{"compound": "Ca2PtRh3Sn4", "space_group": "P-4m2", "method": "BEEF-vdW", "density of states N(E) averaged over approximately EF ± 0.4 eV [states/eV per atom]": 0.578}
{"compound": "DyGdO8V2", "space_group": "I-4m2", "method": "DFT-PBEsol", "maximum site-projected spin moment [μ_B]": 6.803}
{"compound": "CGd3I3", "space_group": "P21/m", "system": "substitutional Y on the Gd site (YGd) (3-fold site), 1/12 substitution", "method": "PET-OMat-S (machine-learned potential)", "substitutional energy [eV]": -0.02}
{"compound": "AgAuScY", "space_group": "F-43m", "method": "DFT-PBEsol", "bulk modulus K [GPa]": 94}
{"compound": "Ta3W", "space_group": "R-3m", "system": "neutral H interstitial (H_i), 32-atom supercell", "method": "DFT (r2SCAN)", "maximum host-atom displacement [angstrom]": 0.059}
{"compound": "AlO6Y3", "space_group": "Cmc21", "method": "HSE12", "calculated largest gap near EF [eV]": 6.603, "calculated energy gap between occupied and unoccupied states [eV]": 6.603}
{"compound": "GaIn3Se2Te2", "space_group": "Pm", "method": "HSE12", "remark": "doubtful: the result may owe much to the strain of another method's geometry", "calculated band-gap energy [eV]": 1.29}
{"compound": "O3ScV", "space_group": "R-3", "system": "(0001) facet, t_film = 9.3 Å", "method": "DFT-PBEsol", "magnetic moment per atom [μ_B/atom]": 0.40}
{"compound": "Mo3Nb2W4", "space_group": "P-3m1", "method": "hybrid DFT (HSE06)", "density of states N(E) averaged over approximately EF ± 0.2 eV [states/eV per atom]": 0.319}
{"compound": "CdH3I3S", "space_group": "P1", "method": "DFT (LDA)", "remark": "doubtful", "directionally averaged hole effective mass (harmonic mean) [m_0]": 0.898}
{"compound": "Mg2Pd3Zn4", "space_group": "C2/m", "method": "DFT (r2SCAN)", "heat of formation [eV/atom]": -0.48}
{"compound": "Pt4Rh4V", "space_group": "I4/mmm", "system": "(110) facet, t_film = 17.3 Å", "method": "DFT (r2SCAN)", "electron work function [eV]": 5.15}